According to HSE06 on r2SCAN geometries, an In atom (bonded to 6 O; 3.51 Å from the defect) at an O vacancy holding one H (charge -1; as H on metal; the missing O was bonded to 2 In and 1 Ga; nearest metals Ga at 1.9 Å, In at 2.1 Å, In at 2.3 Å, In at 3.2 Å and Ga at 3.3 Å) in amorphous indium gallium oxide with an atomic In:Ga ratio of 2:1 (remark: such values missed their lab check, which had only other elements; a learned potential made the glass; metals trap two of the electrons, and in HSE06 such forms are almost never as stable as charge +1) has a quadrupole coupling C_Q of ¹¹⁵In of 272 MHz.
At the DFT-r2SCAN level, an In atom (bonded to 4 O and 1 H; to 5 O without the defect; 1.80 Å from the defect) at interstitial H (charge -1; as H on metal; nearest metals Ga at 1.7 Å, In at 1.8 Å, Ga at 2.3 Å, In at 2.8 Å and Ga at 3.6 Å) in amorphous indium gallium oxide with an atomic In:Ga ratio of 1:5 (remark: such values missed their lab check, which had only other elements; a learned potential made the glass; usually not the lowest form at this charge) shows a quadrupole coupling C_Q of ¹¹⁵In of -243 MHz and a field-gradient asymmetry η of 0.43.
According to DFT-r2SCAN, an In atom (bonded to 5 O at 2.13 to 2.22 Å) in amorphous indium zinc oxide with an atomic In:Zn ratio of 2:1 (quenched structure 3, no defects) (remark: such values missed their lab check, which had only other elements; a learned potential made the glass; the sign means little, as η is near 1) has a quadrupole coupling C_Q of ¹¹⁵In of -144 MHz and a field-gradient asymmetry η of 0.99.
According to DFT-r2SCAN, an In atom (bonded to 5 O at 2.06 to 2.20 Å) in amorphous-phase In2O3 (quenched structure 7, no defects) (remark: such values missed their lab check, which had only other elements; a learned potential made the glass) has a quadrupole coupling C_Q of ¹¹⁵In of 181 MHz and a field-gradient asymmetry η of 0.47.
At the HSE06 on r2SCAN geometries level, an In atom (bonded to 5 O; 2.83 Å from the defect) at interstitial H (charge +1; as a hydroxyl; nearest metals In at 2.6 Å, In at 2.6 Å, In at 2.7 Å, In at 2.7 Å and In at 2.8 Å) in non-crystalline In–Ga–Zn oxide with [In]:[Ga]:[Zn] = 5:1:3 (remark: such values missed their lab check, which had only other elements; a learned potential made the glass; the sign means little, as η is near 1) shows a quadrupole coupling C_Q of ¹¹⁵In of -226 MHz.
At the DFT-r2SCAN level, an In atom (bonded to 5 O; 3.34 Å from the defect) at an O vacancy (charge +2; the missing O was bonded to 4 In; nearest metals In at 2.2 Å, In at 2.4 Å, In at 2.6 Å, Ga at 2.7 Å and In at 2.8 Å) in non-crystalline In–Ga–Zn oxide with [In]:[Ga]:[Zn] = 2:3:1 (remark: such values missed their lab check, which had only other elements; a learned potential made the glass) shows a quadrupole coupling C_Q of ¹¹⁵In of 200 MHz and a field-gradient asymmetry η of 0.87.
At the LAK on r2SCAN geometries level, an In atom (bonded to 5 O; 2.87 Å from the defect) at an O vacancy holding two H (charge +2; as one H on metal and a hydroxyl; the missing O was bonded to 4 In; nearest metals In at 2.1 Å, In at 2.3 Å, In at 2.5 Å, In at 2.6 Å and Ga at 3.3 Å) in amorphous In-Ga-Zn oxide (In:Ga:Zn = 4:1:1) (remark: such values missed their lab check, which had only other elements; a learned potential made the glass) shows a quadrupole coupling C_Q of ¹¹⁵In of -254 MHz.
According to LAK on r2SCAN geometries, an In atom (bonded to 5 O and 1 H; to 6 O without the defect; 2.30 Å from the defect) at interstitial H (charge -1; as H on metal; nearest metals In at 1.8 Å, In at 2.1 Å, In at 2.3 Å, In at 2.8 Å and In at 3.5 Å) in amorphous indium gallium oxide with an atomic In:Ga ratio of 3:1 (remark: such values missed their lab check, which had only other elements; a learned potential made the glass; usually not the lowest form at this charge) has a quadrupole coupling C_Q of ¹¹⁵In of 165 MHz.
At the HSE06 on r2SCAN geometries level, an In atom (bonded to 5 O; 3.46 Å from the defect) at interstitial H (charge +1; as a hydroxyl; nearest metals In at 2.5 Å, In at 2.6 Å, Ga at 2.9 Å, In at 3.2 Å and In at 3.5 Å) in low-density a-InGaZnO4 (ρ = 5.53 g/cm³) (remark: such values missed their lab check, which had only other elements; a learned potential made the glass) shows a quadrupole coupling C_Q of ¹¹⁵In of -148 MHz.
According to HSE06 on r2SCAN geometries, an In atom (bonded to 5 O; 3.70 Å from the defect) at an O vacancy holding one H (charge -1; as H on metal; the missing O was bonded to 4 In; nearest metals In at 2.0 Å, In at 2.0 Å, In at 2.5 Å, In at 2.5 Å and Zn at 3.4 Å) in non-crystalline In–Ga–Zn oxide with [In]:[Ga]:[Zn] = 10:1:1 (remark: such values missed their lab check, which had only other elements; a learned potential made the glass; it may ionize in a larger cell; metals trap two of the electrons, and in HSE06 such forms are almost never as stable as charge +1) has a quadrupole coupling C_Q of ¹¹⁵In of 159 MHz.
According to DFT-r2SCAN, an In atom (bonded to 5 O; 2.60 Å from the defect) at two interstitial H from a split H2 (charge 0; as one H on metal and a hydroxyl; the metals nearest to either H are Zn at 1.7 Å, Zn at 1.8 Å, Zn at 2.2 Å, In at 2.6 Å and In at 2.8 Å) in non-crystalline In–Ga–Zn oxide with [In]:[Ga]:[Zn] = 2:1:3 (remark: such values missed their lab check, which had only other elements; a learned potential made the glass; the sign means little, as η is near 1) has a quadrupole coupling C_Q of ¹¹⁵In of -195 MHz and a field-gradient asymmetry η of 0.92.
At the HSE06 on r2SCAN geometries level, an In atom (bonded to 6 O at 2.06 to 2.51 Å) in non-crystalline In–Ga–Zn oxide with [In]:[Ga]:[Zn] = 3:2:1 (quenched structure 6, no defects) (remark: such values missed their lab check, which had only other elements; a learned potential made the glass) shows a quadrupole coupling C_Q of ¹¹⁵In of -174 MHz.
According to HSE06 on r2SCAN geometries, an In atom (bonded to 5 O; 2.80 Å from the defect) at an O vacancy (charge 0; the missing O was bonded to 3 In and 1 Zn; nearest metals Zn at 1.6 Å, In at 2.1 Å, In at 2.3 Å, In at 2.8 Å and In at 2.9 Å) in non-crystalline In–Ga–Zn oxide with [In]:[Ga]:[Zn] = 5:1:6 (remark: such values missed their lab check, which had only other elements; a learned potential made the glass) has a quadrupole coupling C_Q of ¹¹⁵In of -213 MHz.
According to DFT-r2SCAN, an In atom (bonded to 6 O; 3.47 Å from the defect) at an O vacancy holding two H (charge 0; as two H on metals; the missing O was bonded to 3 In; nearest metals In at 2.0 Å, In at 2.3 Å, In at 2.5 Å, Zn at 2.9 Å and In at 3.4 Å) in amorphous indium zinc oxide with an atomic In:Zn ratio of 5:1 (remark: such values missed their lab check, which had only other elements; a learned potential made the glass) has a quadrupole coupling C_Q of ¹¹⁵In of 184 MHz and a field-gradient asymmetry η of 0.12.
According to HSE06 on r2SCAN geometries, an In atom (bonded to 5 O; 3.98 Å from the defect) at an O vacancy holding one H (charge +1; as H on metal; the missing O was bonded to 2 In and 2 Zn; nearest metals Zn at 1.9 Å, In at 2.0 Å, Zn at 2.3 Å, In at 2.4 Å and Zn at 3.3 Å) in amorphous indium zinc oxide with an atomic In:Zn ratio of 1:2 (remark: such values missed their lab check, which had only other elements; a learned potential made the glass) has a quadrupole coupling C_Q of ¹¹⁵In of 267 MHz.
At the DFT-r2SCAN level, an In atom (bonded to 5 O; 3.56 Å from the defect) at an O vacancy holding two H (charge 0; as two H on metals; the missing O was bonded to 1 In and 2 Ga; nearest metals Ga at 2.0 Å, Ga at 2.2 Å, In at 2.7 Å, In at 3.4 Å and In at 3.6 Å) in non-crystalline In–Ga–Zn oxide with [In]:[Ga]:[Zn] = 3:1:1 (remark: such values missed their lab check, which had only other elements; a learned potential made the glass; the sign means little, as η is near 1) shows a quadrupole coupling C_Q of ¹¹⁵In of -166 MHz and a field-gradient asymmetry η of 0.94.
At the HSE06 on r2SCAN geometries level, an In atom (bonded to 5 O; 2.83 Å from the defect) at interstitial H (charge -1; as a hydroxyl; nearest metals In at 2.5 Å, In at 2.7 Å, In at 2.8 Å, In at 2.8 Å and In at 3.1 Å) in amorphous indium zinc oxide with an atomic In:Zn ratio of 1:1 (remark: such values missed their lab check, which had only other elements; a learned potential made the glass; it may ionize in a larger cell; metals trap two of the electrons, and in HSE06 such forms are almost never as stable as charge +1) shows a quadrupole coupling C_Q of ¹¹⁵In of 151 MHz.
At the DFT-r2SCAN level, an In atom (bonded to 5 O; 3.45 Å from the defect) at an O vacancy (charge 0; the missing O was bonded to 3 Ga; nearest metals Ga at 1.4 Å, Ga at 1.9 Å, Ga at 2.3 Å, In at 3.4 Å and Ga at 3.7 Å) in amorphous indium gallium oxide with an atomic In:Ga ratio of 1:1 (remark: such values missed their lab check, which had only other elements; a learned potential made the glass) shows a quadrupole coupling C_Q of ¹¹⁵In of -146 MHz and a field-gradient asymmetry η of 0.84.
At the HSE06 on r2SCAN geometries level, an In atom (bonded to 5 O at 2.05 to 2.16 Å) in non-crystalline In–Ga–Zn oxide with [In]:[Ga]:[Zn] = 2:1:1 (quenched structure 8, no defects) (remark: such values missed their lab check, which had only other elements; a learned potential made the glass) shows a quadrupole coupling C_Q of ¹¹⁵In of 211 MHz.
At the LAK on r2SCAN geometries level, an In atom (bonded to 4 O; to 5 O without the defect; 2.35 Å from the defect) at an O vacancy (charge +2; the missing O was bonded to 3 In and 1 Zn; nearest metals In at 2.3 Å, In at 2.4 Å, In at 2.7 Å, Zn at 2.8 Å and Zn at 3.2 Å) in amorphous indium zinc oxide with an atomic In:Zn ratio of 1:5 (remark: such values missed their lab check, which had only other elements; a learned potential made the glass) shows a quadrupole coupling C_Q of ¹¹⁵In of -181 MHz.
At the HSE06 on r2SCAN geometries level, an In atom (bonded to 6 O; to 7 O without the defect; 3.69 Å from the defect) at interstitial H (charge -1; as a hydroxyl; nearest metals Zn at 2.6 Å, In at 2.8 Å, Ga at 2.8 Å, In at 2.8 Å and Zn at 2.9 Å) in non-crystalline In–Ga–Zn oxide with [In]:[Ga]:[Zn] = 3:1:2 (remark: such values missed their lab check, which had only other elements; a learned potential made the glass; it may ionize in a larger cell; metals trap two of the electrons, and in HSE06 such forms are almost never as stable as charge +1) shows a quadrupole coupling C_Q of ¹¹⁵In of -146 MHz.
According to HSE06 on r2SCAN geometries, an In atom (with a share of the trapped electrons; neighbours O at 2.09, 2.23, 2.23 and 2.42 Å; nearest metal Zn at 2.74 Å; 4.04 Å from the defect) at interstitial H (charge -1; as a hydroxyl; nearest metals Zn at 2.2 Å, In at 2.4 Å, Zn at 2.4 Å, Zn at 2.7 Å and Zn at 3.0 Å) in non-crystalline In–Ga–Zn oxide with [In]:[Ga]:[Zn] = 1:1:2 (remark: such values missed their lab check, which had only other elements; a learned potential made the glass; it may ionize in a larger cell; metals trap two of the electrons, and in HSE06 such forms are almost never as stable as charge +1) has a quadrupole coupling C_Q of ¹¹⁵In of -194 MHz and a field-gradient asymmetry η of 0.44.
According to HSE06 on r2SCAN geometries, an In atom (bonded to 5 O at 2.09 to 2.16 Å) in non-crystalline In–Ga–Zn oxide with [In]:[Ga]:[Zn] = 1:4:1 (quenched structure 8, no defects) (remark: such values missed their lab check, which had only other elements; a learned potential made the glass) has a quadrupole coupling C_Q of ¹¹⁵In of 128 MHz.
At the HSE06 on r2SCAN geometries level, an In atom (bonded to 5 O; 3.36 Å from the defect) at an O vacancy with one H 4.2 Å away (charge -1; as H on metal; the missing O was bonded to 1 In and 3 Zn; the metals nearest to the vacant site are Ga at 1.5 Å, In at 1.8 Å, Zn at 2.5 Å, Zn at 2.6 Å and Zn at 3.3 Å) in non-crystalline In–Ga–Zn oxide with [In]:[Ga]:[Zn] = 1:1:4 (remark: such values missed their lab check, which had only other elements; a learned potential made the glass; metals trap two of the electrons, and in HSE06 such forms are almost never as stable as charge +1) shows a quadrupole coupling C_Q of ¹¹⁵In of -170 MHz.
According to LAK on r2SCAN geometries, an In atom (with a share of the trapped electrons; neighbours O at 2.08, 2.10 and 2.12 Å; nearest metal Zn at 2.56 Å; 5.11 Å from the defect) at interstitial H (charge -1; as a hydroxyl; nearest metals Zn at 2.6 Å, Zn at 2.7 Å, In at 2.7 Å, Ga at 3.0 Å and Zn at 3.2 Å) in non-crystalline In–Ga–Zn oxide with [In]:[Ga]:[Zn] = 2:1:2 (remark: such values missed their lab check, which had only other elements; a learned potential made the glass; it may ionize in a larger cell; metals trap two of the electrons, and in HSE06 such forms are almost never as stable as charge +1; includes a lasting rearrangement of the glass) has a quadrupole coupling C_Q of ¹¹⁵In of -277 MHz and a field-gradient asymmetry η of 0.15.